Simulation summary

Q: What does DFT-PBE give for rock-salt RbBr (space group Fm-3m) (+1.5% biaxial strain in the (110) plane)?
A: The static dielectric constant is 5.9.
As measured, unstrained RbBr (NaCl type, Fm-3m) has a static permittivity of 4.86.

Task: estimate the DFT-PBEsol result for hexagonal lanthanum oxide (space group P-3m1) (biaxially strained by -3% in the (0001) plane, cell otherwise fixed).
Answer: static dielectric constant 20.5
When unstrained La2O3 (hexagonal, P-3m1) is measured, the static permittivity is 30.

Q: What does DFT-PBEsol give for scheelite-type LuVO4 (space group I41/a)?
A: The static dielectric constant is 16.6.

Q: What does DFT-PBE give for Tl2As2HfS6 (space group P-3)?
A: The static dielectric constant is 22.4.